| Formula | System | Method | Remark | Result |
|---|---|---|---|---|
| Si(111) with a full layer of Cl, one on each top Si atom | etch step Cl(g) → Cl (on the site's own Si), with the surface's Si-Si and Si-Si (the named bond) parted, and Si-Cl formed (the first reaction of Cl• near the Si-Si back bond of (*Si)2SiCl2; once the site has reacted with 1 Cl2), 1.15 nm² slab cell | rev-vdW-DF2//r2SCAN+rVV10 | not checked against measurements; an adsorbed atom starts beneath the surface; includes the strain of a crowded layer; without the halogen atom's spin-orbit coupling | pre-reaction adsorption energy, negative for a bound state -0.52 eV |
| α-cristobalite SiO2(101) with 4.9 single silanols per nm² | reaction O-H* + Ge2H6 → O-GeH3* + GeH4 (first ligand exchange; GeH3 = germyl), 1.63 nm² cell | HSE06-D3(BJ)//r2SCAN+rVV10 with a ωB97M-V cluster correction | not checked against measurements | adsorption energy prior to reaction (negative values indicate binding) -0.42 eV; energy of the separated products relative to the separated reactants -0.11 eV; reaction energy ΔE from non-interacting reactants to adsorbed products, desorption not included -0.39 eV; ΔE for desorption of the volatile product 0.27 eV |
| Cl-covered Si₀.₅Ge₀.₅(100) surface (2×1, 1 Cl on each dimer atom) | etch step (*GeCl)(*Si)2SiCl + HCl(g) → (*GeCl)(*Si)SiCl2 + *SiH (HCl breaking the Si-Si back bond), initial d(Si–Cl) = 2.05 Å, d(Si–Si) = 2.34 and 2.36 Å, d(Si–Ge) = 2.47 Å at the reacting Si, 2.36 Å bond cleaved, 1.22 nm² supercell | r2SCAN+rVV10 | not checked against measurements; one random arrangement of the alloy | pre-reaction adsorption energy (negative = favorable) -0.17 eV; reaction energy ΔE_r (product relative to isolated reactants) -0.08 eV |
| (111)-oriented germanium in which every top surface atom carries one H atom | etch step (*Ge)2GeCl2 + HCl(g) → (*Ge)GeCl3 + *GeH (HCl breaking the Ge-Ge back bond; once the site has reacted with 1 HCl), A_cell = 1.25 nm² | r2SCAN+rVV10 | not checked against measurements | pre-reaction adsorption energy (negative = favorable) -0.26 eV; reaction energy ΔE_r (product relative to isolated reactants) -0.01 eV |
| hydroxylated α-Al₂O₃(0001) (15.3 bridging OH nm⁻²) | reaction O-H* + P(NMe2)3 → O-P(NMe2)2* + HNMe2 (first ligand exchange), A_cell = 1.37 nm² | rev-vdW-DF2//r2SCAN+rVV10 | not checked against measurements | adsorption energy prior to reaction (negative values indicate binding) -0.76 eV; energy of the separated products relative to the separated reactants -0.41 eV; reaction energy ΔE from non-interacting reactants to adsorbed products, desorption not included -0.93 eV; ΔE for desorption of the volatile product 0.51 eV |
| β-Si3N4(0001) with 6.0 NH2 and 6.0 NH per nm² | etch step (*N)SiF3 + H(g) → *N• + SiHF3(g) (H• breaking the last Si-N back bond, from the Si side; once the site has reacted with 2 HF), 1.50 nm² cell | RPBE//r2SCAN+rVV10 | not checked against measurements | pre-reaction adsorption energy (negative = favorable) 0.06 eV; energy of the separated products relative to the separated reactants -0.24 eV; adsorbed product complex energy with respect to the isolated reactants -0.09 eV; energy required to desorb the volatile reaction product -0.15 eV |